AgCaMgY [F-43m, no. 216] / HSE06 / lowest zone-centre optic mode frequency (negative when imaginary): 69.76 cm^-1
MgNiY2 [Cmmm, no. 65] / MACE-MPA-0 (machine-learned potential) / volume per atom: 24 Å³/atom
Y2S2Te [P-3m1] / LDA / hole effective mass (harmonic mean over directions): 0.341 m0
Cu3Au-type Ir3Ti, +1% biaxial strain in the (111) plane / MACE-MPA-0 (machine-learned potential) / energy relative to the unstrained structure: 5.757 meV/atom / mean in-plane normal stress in the tension-positive convention: 6.154 GPa
AlF6Y [Fm-3m, no. 225] / PBEsol / lowest zone-centre optic mode frequency (negative when imaginary): 16.11 cm^-1 / mean high-frequency relative permittivity: 1.975 / directionally averaged long-wavelength refractive index: 1.405 / Δn (ne − no): 0.000
AlPtSr [P-62m, no. 189] / vdW-DF3-opt1 / heat of formation: -0.8 eV per atom
NZnZr2 [R-3m, no. 166] / r2SCAN / elastic modulus C13: 84.07 GPa / elastic modulus C33: 199.8 GPa / elastic modulus C44: 74.21 GPa / Poisson's ratio (Voigt–Reuss–Hill average): 0.269 / polycrystalline longitudinal sound velocity: 5.877 km s⁻¹ / S-wave velocity of the polycrystalline material: 3.303 km s⁻¹
CoSe2Zr6 [P-62m, no. 189] / PBEsol / elastic modulus C33: 218.2 GPa / elastic modulus C44: 78.79 GPa / Poisson's ratio (Voigt–Reuss–Hill average): 0.274 / polycrystalline longitudinal sound velocity: 5.506 km s⁻¹ / S-wave velocity of the polycrystalline material: 3.070 km s⁻¹ / θD from the mean sound velocity: 383.3 K
Cl4In3O4V [Fmm2, no. 42] / rVV10 / lowest zone-centre optic mode frequency (negative when imaginary): 73.96 cm^-1
CaGeO5Zr [C2/c, no. 15], -0.8% biaxial strain in the (001) plane / DD-RSH-CAM / calculated smallest valence-to-conduction band gap at the same k-point: 7.513 eV
GeSi3Ti4Zr4 [I4mm, no. 107] / r2SCAN / volumetric mass density: 5.561 g/cm^3 / mean nearest-neighbor separation: 2.716 Å / lattice constant a: 5.385 Å / unit-cell edge length c: 14.69 Å / average distance from Si to its 9 nearest neighbors: 2.744 Å / average distance from Ge to its 9 nearest neighbors: 2.760 Å
AgAuCaGeTe4 [I-4, no. 82] / r2SCAN / electron band mass: 0.10 m0